DFT results

| crystal | space group | theory | near-Fermi-level density of states (DOS, window half-width ≈ 0.2 eV) [states/eV per atom] | near-E$_F$ spin polarization [%] | maximum site-projected spin moment [Bohr magnetons] | MCA energy (positive for easy-axis anisotropy) [meV atom⁻¹] | MAE per unit volume (positive for easy-axis anisotropy) [MJ/m³] | M$_{orb}$ for the most magnetic atomic species [Bohr magnetons] |
|---|---|---|---|---|---|---|---|---|
| Nb$_2$CrB$_6$ | P6/mmm, no. 191 | DFT-PBEsol | 0.336 | -2.93 | 1.504 | 0.004 | 0.078 | -0.002 |